Calculated properties

tetragonal NbWAu8 [No. 83], lattice parameters set to NbWPd8 values by DFT-r2SCAN → density of states within about 0.2 eV of the Fermi energy 0.889 states/eV per atom
tetragonal iron digermanide [No. 140], +1.5% [001] uniaxial strain by DFT-PBEsol → density of states within about 0.2 eV of the Fermi energy 0.538 states/eV per atom, DOS spin polarization near E_F -28.20 %, highest spin magnetic moment among all atomic sites 1.162 Bohr magnetons, E_strained − E_unstrained 2.509 meV/atom, uniaxial stress (+ tensile, − compressive) 3.782 GPa; vs measured: unstrained FeGe2 (I4/mcm): ordered moment = 1 μB (for Fe, 4.2 K, approximate)
monoclinic CaLaY2Te4 [No. 10], +1.6% [001] uniaxial strain, lateral dimensions fixed by rev-vdW-DF2 → density of states within about 0.2 eV of the Fermi energy 0.518 states/eV per atom, E_strained − E_unstrained 2.142 meV/atom, uniaxial stress (+ tensile, − compressive) 1.337 GPa
tetragonal VCr7 [No. 139], at p = 6 GPa by r2SCAN+rVV10 → density of states within about 0.2 eV of the Fermi energy 0.528 states/eV per atom